{"compound": "cleavage of the Ta–O bond by H2SO4 in water for the TaO(OH)2-OTaO(OH)2 cluster model of Ta2O5", "system": "microsolvated by 3 additional H2O, c(preassociated etchant) = 1 mol/L, entering ligand first adds to the metal center", "method": "r²SCAN-D4/SMD//B3LYP-D4", "remark": "this method missed its lab check; the metal has fewer neighbors than in many solids, so may react far more easily than its film; the metal may hold too few waters; ωB97M-V's barriers on metals are below measured ones; forms with a further bridge, which can be much lower, were left out", "Gibbs free energy of activation ΔG‡ at 25 °C for the greatest climb from the reactants or any previously reached minimum [kJ mol⁻¹]": 55.5, "lg(k/s⁻¹) per bond from Eyring theory at 25 °C and c(preassociated etchant) = 1 mol/L": 3.1}
{"compound": "Si–H scission in Si native oxide by H3PO4(aq) (cluster model: Si(OSiH3)3-H)", "system": "3 additional explicit H₂O, etchant at 1 mol L⁻¹, associative reaction path", "method": "PBE0-D3(BJ)/SMD//B3LYP-D4", "remark": "this method missed its lab check", "Gibbs free energy of activation ΔG‡ at 25 °C for the greatest climb from the reactants or any previously reached minimum [kJ mol⁻¹]": 97.8, "common logarithm of the transition-state theory (TST) rate per bond per second in 1 molar etchant at 25 °C": -4.3}
{"compound": "oxidation of the Si-Ge bond in the SiGe cluster model SiH2F-GeH3 by aqueous peracetic acid", "system": "extra explicit H2O: 3, etchant: 1 mol/L, reaction type: multistep oxidation", "method": "r²SCAN-D4/SMD//B3LYP-D4", "remark": "this method missed its lab check; ωB97M-V's barriers for Ge and SiGe are far above those from measured etch rates", "Gibbs free energy of activation ΔG‡ at 25 °C for the greatest climb from the reactants or any previously reached minimum [kJ mol⁻¹]": 30.4, "common logarithm of the transition-state theory (TST) rate per bond per second in 1 molar etchant at 25 °C": 7.5}
{"compound": "oxidative attack by peroxyacetic acid on the Si–H bond of Si(OH)F2-H in aqueous medium", "system": "extra explicit H2O: 3, etchant: 1 mol/L, reaction type: multistep oxidation", "method": "PBE0-D3(BJ)/SMD//B3LYP-D4", "remark": "this method missed its lab check", "Gibbs free energy of activation ΔG‡ at 25 °C for the greatest climb from the reactants or any previously reached minimum [kJ mol⁻¹]": 72.6, "common logarithm of the transition-state theory (TST) rate per bond per second in 1 molar etchant at 25 °C": 0.1}